Computed values

interstitial Mn inside the layer in free-standing monolayer 2H-MoTe2 / HSE06 (remark: the defect holds the carrier little better than the perfect sheet does; such values missed their lab check) / transition level above valence band (-1/-2): 1.73 eV / transition level below conduction band (-1/-2): -0.16 eV / transition level relative to the vacuum level (-1/-2): -3.49 eV